Simulation summary

Task: estimate the PBEsol ΔSCF on HSE06 geometries result for an O atom (bonded to 2 Al at 1.70 to 1.72 Å with an angle of 145°; 2.6 Å from the defect's centre; 1.8 Å into the amorphous Al2O3 from the interface) at an O vacancy (charge 0; 0.6 Å into the amorphous In3GaZn2O8 from the interface) in a stack of Al2O3 on In3GaZn2O8 (both amorphous) (remark: atoms' shifts narrowly missed their lab check; one small model of the interface).
Answer: core-level O 1s binding-energy shift (relative to the same atom without the defect) 0.10 eV, initial-state part of the O 1s shift (relative to the same atom without the defect) 0.37 eV and final-state (screening) part of the O 1s shift (relative to the same atom without the defect) -0.27 eV

Task: estimate the r²SCAN+rVV10 result for the reaction Se-Se + H2 → Se-H + H-Se of one molecule with one Se-Se bond in amorphous As2Se3 (at one 2.36 Å bond picked as typical, with the attacked Se bonded to 1 Se and 1 As, and the leaving Se to 1 Se and 1 As at an angle of 108° to the bond, with the molecule beside it, before it reacts) (remark: a learned potential made the glass).
Answer: distance from the attacked Se to the leaving Se 2.38 Å, distance from the attacked Se to the molecule's attacking H 2.90 Å, distance from the molecule's attacking H to the transferred H 0.75 Å and distance from the leaving Se to the transferred H 3.19 Å

Task: estimate the PBE0-D3(BJ)/SMD//B3LYP-D4 with no outer waters result for the aqueous conversion of [Bi(C2H3O2)2(H2O)5]⁺ (distorted dodecahedral, singlet, ligand bound by 3 carboxyl O) to [Bi(C2H3O2)2(H2O)4]⁺ (dodecahedral, singlet, ligand bound by 4 carboxyl O) (balanced by liquid water; ligand, in any protonation state: acetate) (remark: not checked against measurements).
Answer: standard Gibbs energy change at 25 °C -12.3 kJ/mol

Q: What does r²SCAN+rVV10 give for the reaction O-H* + HfCp(NMe2)3 → O-Hf(C5H5)(NMe2)2* + HNMe2 (first ligand exchange) on hydroxylated hexagonal La2O3(0001), with 10.0 OH per nm² (slab area 1.20 nm² per cell)?
A: The highest occupied level of the slab (after the step, with any gaseous product gone, relative to vacuum) is -4.60 eV, the lowest unoccupied level of the slab (after the step, with any gaseous product gone, relative to vacuum) is -0.89 eV and the change in the cell's outward dipole (after the step, with any gaseous product gone, from the surface before the step) is -0.13 e Å.

Task: estimate the rev-vdW-DF2 with HSE06 band edges result for a nitrogen interstitial defect in ordered In0.25Al0.75As (P-43m) (ordered alloy, chemical potentials referenced to the elemental phases) (remark: a lower state may be missing; not checked against measurements).
Answer: formation energy with Fermi level in mid gap 1.77 eV and most stable charge with Fermi level in mid gap -1 e

Task: estimate the PBEsol on HSE06 geometries result for a carbon dopant on an oxygen site neighboring an aluminum dopant on a zirconium site in monoclinic ZrO2 (charge +2, spin 1/2, on the O site with 3 Zr at a mean 2.09 Å, about C1 symmetry, nucleus: Zr with 7 O at 2.03 to 2.36 Å, 3.41 Å from the atom with the most spin) (remark: the isotropic part is numerically unsure by about 3 MHz; the isotropic part lacks core polarization).
Answer: isotropic ⁹¹Zr hyperfine coupling a -7.03 MHz

Q: What does PBEsol on HSE06 geometries give for a fluorine dopant on an oxygen site neighboring a carbon dopant on an oxygen site in ordered Hf0.5Zr0.5O2 (Pc) (polar o-phase, (001)-layered Hf/Zr superlattice, q = 0, spin-1/2, sites: O with 1 Hf + 2 Zr at 2.11 Å on average, and O with 2 Hf + 2 Zr at 2.19 Å on average, ~C1 local symmetry) (remark: this charge is never the stable one)?
A: The net spin on all the C atoms is 0.61 electrons, the net spin on all the F atoms is 0.00 electrons, the net spin on all the Hf atoms is 0.05 electrons, the net spin on all the O atoms is 0.24 electrons and the net spin on all the Zr atoms is 0.09 electrons.

Q: What does r²SCAN+rVV10 give for the band of the Ge-H stretch of GeH bonded to three Ge (one mode per cell) beside the reacting site before the step GeH4(g) → GeH3* + H* (at two bonded surface atoms (bare Ge and bare Ge)) on Ge(110) slab with H atoms on the remaining surface sites (supercell cross-section 1.4 nm²)?
A: The harmonic wavenumber is 2020 cm-1, the anharmonic wavenumber (Morse estimate) is 1939 cm-1 and the harmonic wavenumber with D in place of H is 1438 cm-1.